Within r2SCAN+U, Li10Fe9O19 (space group C2/m) is found to have a formation energy from the elements of -1.9 eV/atom. Within r2SCAN, rhombohedral Li2GdPt2As2 (space group R-3m) is found to have a formation energy from the elements of -1.0 eV/atom. tetragonal LiPaN2 (space group I41/amd) was studied in r2SCAN, where its formation energy from the elements equals -1.6 eV/atom. Within r2SCAN, cubic Hf2ReFe (space group Fm-3m) is found to have a formation energy from the elements of -0.2 eV/atom. Within r2SCAN+U, rhombohedral AgNiAsO4 (space group R-3) is found to have a formation energy from the elements of -1.2 eV/atom. Within r2SCAN, orthorhombic Rb2Mn3Te4 (space group Ibam) is found to have a formation energy from the elements of -0.9 eV/atom. Within r2SCAN+U, rhombohedral MnAs2O7 (space group R-3) is found to have a formation energy from the elements of -1.5 eV/atom. Within r2SCAN, tetragonal Ta4MoC5 (space group I4/m) is found to have a formation energy from the elements of -0.5 eV/atom. Within r2SCAN, triclinic Mg3Nb4O13 (space group P-1) (ISPIN = 1) is found to have a formation energy from the elements of -2.9 eV/atom. Within r2SCAN, Y2Pt2In (space group Cmmm) (no spin) is found to have a formation energy from the elements of -1.2 eV/atom. CoZnGa2 (space group P21/c) was studied in PBE, where its formation energy from the elements equals -0.2 eV/atom. Within r2SCAN, La3AsTe2 (space group P63/mmc) is found to have a formation energy from the elements of -1.9 eV/atom. rhombohedral MnGeTe2 (space group R-3m) was studied in r2SCAN, where its formation energy from the elements equals -0.2 eV/atom. hexagonal LiAg3SeS (space group P-6m2) was studied in r2SCAN, where its formation energy from the elements equals -0.4 eV/atom. Within r2SCAN, cubic nickel monohydride (NiH) (space group F-43m) is found to have a formation energy from the elements of 0.0 eV/atom. In the lab, NiH (Fm-3m) shows a formation enthalpy of -4.4 kJ/mol. Within r2SCAN+rVV10, KLa3P2S2 (space group R-3m) is found to have a formation energy from the elements of -2.0 eV/atom. orthorhombic RbNb3O2N4 (space group Cmcm) was studied in r2SCAN+rVV10, where its formation energy from the elements equals -1.6 eV/atom. orthorhombic Cs4PbSnBi4 (space group I222) was studied in HSE06, where its formation energy from the elements equals -0.3 eV/atom. Within r2SCAN+rVV10, trigonal nickel thiogallate (NiGa2S4) (space group P-3m1) is found to have a formation energy from the elements of -0.7 eV/atom. monoclinic Li2BaSi6O14 (space group P2) was studied in r2SCAN, where its formation energy from the elements equals -2.9 eV/atom. rhombohedral FeVF6 (space group R-3) was studied in r2SCAN, where its formation energy from the elements equals -2.9 eV/atom. Within r2SCAN+U, tetragonal K2CoGeO4 (space group I-4) is found to have a formation energy from the elements of -1.8 eV/atom. Within r2SCAN+rVV10, tetragonal BaLa2S4 (space group I-42d) is found to have a formation energy from the elements of -2.5 eV/atom. tetragonal SmPaO4 (space group I41/amd) was studied in r2SCAN, where its formation energy from the elements equals -4.0 eV/atom.